Calculated properties

compound & space group & system & theory & remark & result \\
\hline
α-Al2O3 & - & nearest-neighbor Cl(O)–H(i) pair, charge 0, C1 symmetry, local vibrational mode: the 3rd highest of 3, a bend or wag of H across its bonds to Al and Al & RPBE at r2SCAN's lattice & - & harmonic frequency calculated in the 80-atom host supercell with one k-point 1284 1/cm \\
CH3N(C)CH2/Rh(111) adsorption system & - & - & rev-vdW-DF2 & - & shortest interfacial C–Rh bond, adsorbate C to surface Rh 1.94 Å; shortest interfacial N–Rh bond, adsorbate N to surface Rh 2.21 Å; d_max(C-N) within the adsorbate 1.48 Å; d_C–H of the adsorbed species 1.10 Å \\
gaseous P(NMe2)2 & - & name: bis(dimethylamido)phosphorus & B2GP-PLYP-D3(BJ)//ωB97X-D3(BJ) & not checked against measurements & vertical ionization potential 5.99 eV; adiabatic ionisation energy 5.40 eV; adiabatic EA 0.52 eV; vertical photodetachment energy of the anion 0.95 eV \\
wurtzite GaN & - & Ti(Ga), charge state +1, free-carrier scattering neglected, directionally averaged & HSE06 (partly with r2SCAN force constants) + T-matrix and Boltzmann transport & the same calculation in r2SCAN missed its lab check on dopants that give free carriers; the defect's scattering is probably a little low; from a small supercell, whose images affect the defect strongly & phonon thermal conductivity at 300 K and a defect density of 1 × 10¹⁷ cm⁻³ 238 W m⁻¹ K⁻¹; phononic thermal conductivity at 300 K with 1 × 10¹⁸ defects per cubic centimeter 238 W m⁻¹ K⁻¹; lattice thermal conductivity at 300 K for a defect concentration of 1 × 10¹⁹ cm⁻³ 229 W m⁻¹ K⁻¹; phononic thermal conductivity at 300 K with 1 × 10²⁰ defects per cubic centimeter 183 W m⁻¹ K⁻¹; lattice part of the thermal conductivity at 300 K with 1 × 10²¹ defects per cm³ 93.2 W m⁻¹ K⁻¹ \\
clean RuAl(110) slab & - & surface Ru atom (bonded to 6 Al and 4 Ru, and to 2 C of the adsorbate; 0.2 Å above the adsorbate-free surface's top heavy atom; one of 2 alike) beside intact adsorbed (benzene)(1,3-cyclohexadiene)ruthenium, areal coverage of 1.00 per square nanometer & PBEsol ΔSCF on r2SCAN+rVV10 geometries & its lab check passed, but had no case like this; partly dissociated, with a bond stretched by over 18%; at best metastable, as a reacted form is lower & XPS chemical shift of Ru 3d5/2 from the substrate component 0.47 eV \\
Pca2₁ Hf0.5Zr0.5O2 with 6.25% Ge on the cation sites & - & film orientation (111), biaxial strain +2%, one Hf15Zr15Ge2O64 SQS, switching path: uniform, via tetragonal & r2SCAN+rVV10 & the tetragonal structure is distorted & cell volume per cation at the saddle point 34.15 Å3; calculated band gap (at the transition state) 4.53 eV \\
the aqueous cleavage of the Ge-O bond of Ge(OH)3-OSiH3 (a cluster model of SiGe's oxide) by HCl & - & 3 further explicit waters, etchant at 1 mol/L, its parts already together, associative path & PBE0-D3(BJ)/SMD//B3LYP-D4 & this method missed its lab check & Gibbs energy of activation at 25 °C taken as the largest increase from the reactants or any preceding minimum 35.5 kJ/mol; log10 of the per-bond transition state theory rate in s⁻¹ at 25 °C with 1 M preformed etchant complex 6.6 \\
TiC & Fm-3m, cubic & 1/2[1-10](111) slip & DFT-r2SCAN & - & length of the slip vector, b 3.060 Å \\
HF2⁻-mediated Ta–O bond breaking with NH4⁺ participation in the Ta2O5 model compound TaO(OH)2-OTaO(OH)2 in water & - & 3 more waters included explicitly, 1 mol dm⁻³ etchant with its components already associated, metal first takes up the new ligand & ωB97M-V/C-PCM//B3LYP-D4 & this method missed its lab check; includes the metal's uptake of water; the metal may hold too few waters; forms with a further bridge, which can be much lower, were left out & ΔG(separated reactants → reactant complex) at 25 °C -66.8 kJ/mol; Gibbs free energy of the first transition state (Ta-F bond formation) relative to the separated reactants at 25 °C -69.0 kJ/mol; free-energy difference at 25 °C (first intermediate, with the bond intact and a non-water entering group attached to the metal, minus separated reactants) -147.0 kJ/mol; Gibbs free energy of TS2 (Ta–F bond formation) relative to the separated reactants at 25 °C -128.9 kJ/mol; G_rel of intermediate 2 after coordination of a new non-water ligand to the metal and before bond cleavage (25 °C, reference: separated reactants) -208.8 kJ/mol; Gibbs free energy of TS3 (3 H transfers) relative to the separated reactants at 25 °C -130.7 kJ/mol \\
Si(100)-(2×1), with one H on each dimer atom & - & etch step (*Si)2(*SiH)SiCl + HF(g) → (*Si)2SiClF + *SiH2 (HF breaking the Si-Si dimer bond), 1.18 nm² cell & r2SCAN+rVV10 & - & ZPE(TS) − ZPE(adsorbed reactant) -0.12 eV; zero-point correction to the barrier measured from the separated reactants -0.06 eV; zero-point contribution to the adsorption energy of the reactant 0.06 eV; ΔZPE of reaction, from isolated reactants to product 0.04 eV \\
BCl3 adsorbed on hydroxylated wurtzite ZnO(10-10), with 3.0 terminal OH, 3.0 bridging OH and 3.0 H2O per nm² & - & coverage 0.75 per nm², intact & RPBE-D3//r2SCAN+rVV10 & not checked against measurements; at best metastable, as a reacted form is lower in r2SCAN+rVV10; a bond of the surface opens & adsorption energy, negative when adsorption is favourable -1.56 eV \\
a rearranged form of bare β-Ga2O3(010), after adsorbing 7.3 HF per nm² & - & 1.37 nm² cell & r2SCAN+rVV10 & a rebuilt layer, which a real surface needn't reach & Bader charge state (average net charge) of newly added F attached to 1 Ga -0.75 e; d_F-Ga (avg.), added F bound to 1 Ga 1.796 Å \\